Simulation summary

rutile (titanium(IV) oxide), vacant Ti site (VTi), charge -4, atom: Ti with 6 O at 1.81 to 2.10 Å, 2.8 Å from the defect | r²SCAN ΔSCF (remark: such values missed their lab check, which had only other elements) | Ti 2p core-level shift relative to the perfect crystal: -0.48 eV | initial-state component of the titanium 2p XPS chemical shift, referenced to the defect-free host: -0.59 eV | final-state contribution to the Ti 2p core-level shift relative to the perfect crystal: 0.11 eV
a shorted capacitor of tetragonal (P4mm) BaTiO3 (001) between SrO-ended SrRuO3(001) electrodes, 17 cation planes thick, ending in TiO2, cubic perovskite SrRuO3 strained to fit the film, abrupt single-domain model, with Hf in place of all the outermost cations at its top interface, polarized away from the top interface | RPBE on r²SCAN+rVV10 geometries (remark: not checked against measurements; a band edge may be pinned at the Fermi level) | change in conduction band offset at the top electrode relative to the stoichiometric interface: -0.08 eV
gas-phase dissociative ionization e⁻ + Rh(C5Me5)(CO) → Rh(C5Me5)⁺ + CO + 2 e⁻ | PBE0-D3(BJ)//ωB97X-D3(BJ) (remark: not checked against measurements; a ground state's spin is unsure) | thermodynamic threshold (T = 0 K): 7.71 eV
gaseous Ni(OMe)2⁺, quartet, cation of: dimethoxonickel | ωB97X-D3(BJ) (remark: a ground state's spin is unsure) | min. Ni-O distance (centre to ligand): 1.699 Å | longest Ni–O distance from the central atom to a ligand: 1.751 Å | angle O-Ni-O: 169 deg
monoclinic HfO2(-111) after fluorination to a coverage of 18.3 F/nm², one impact of a neutral 5 eV H atom, incident along the normal, aimed at a point 0.1 Å from the highest Hf atom, on a line that passes 0.54 Å from F 1.8 Å above the top and 0.10 Å from Hf at the top, slab at 0 K, depths below the host's highest atom, negative above it | r²SCAN molecular dynamics (remark: the total energy wasn't well conserved; one trajectory, not a mean) | net potential-energy increase ΔE_p after 0.3 fs: -0.01 eV | net potential-energy increase ΔE_p after 2.3 fs: 0.03 eV | net potential-energy increase ΔE_p after 4.4 fs: 0.38 eV | net potential-energy increase ΔE_p after 6.6 fs: 1.39 eV | net potential-energy increase ΔE_p after 8.4 fs: 2.81 eV | net potential-energy increase ΔE_p after 9.3 fs: 2.17 eV
bare Si(100), with buckled dimers (p(2×2)), Si atom (in C3H9Si; bonded to 3 C, and to Si of the surface) of the adsorbed product of the step SiMe3Cl → SiMe3* + Cl*, coverage 0.85 per nm² | r²SCAN+rVV10 (remark: the product may have lower forms) | min. Si-C bond distance: 1.87 Å | length of the longest silicon–carbon bond: 1.88 Å | distance from Si to the surface Si atom it is bonded to: 2.35 Å | height along the surface normal, measured from the adsorbate-free slab's topmost heavy atom: 1.9 Å
β-Si3N4(0001) with 6.0 NH2 and 6.0 NH per nm², band of the scissor of NH2 bonded to Hf and Si (one mode per cell) at the reacting site after the step N-H* + Hf(NMe2)4 → N-Hf(NMe2)3* + HNMe2, 1.5 nm² cell | r²SCAN+rVV10 (remark: such values missed their lab check in r2SCAN+rVV10; the product may have lower forms) | harmonic vibrational wavenumber ν̃: 1575 cm⁻¹ | harmonic frequency of the deuterated isotopologue (D replacing H): 1167 cm⁻¹
clean NiSi(010) slab (Miller indices referred to the Pnma cell with b shortest), Mo atom (bonded to 2 O and 2 Cl, and to 2 Si and 2 Ni of the surface) of intact adsorbed MoO2Cl2, at a coverage of 0.89/nm² | r²SCAN+rVV10 (remark: the thin slab distorts; the surface is metastable, as it has a lower form) | shortest adsorbate–surface Mo–Ni distance: 2.62 Å | distance from Mo to the farthest surface Ni atom bonded to it: 2.95 Å | height along the surface normal, measured from the adsorbate-free slab's topmost heavy atom: 1.4 Å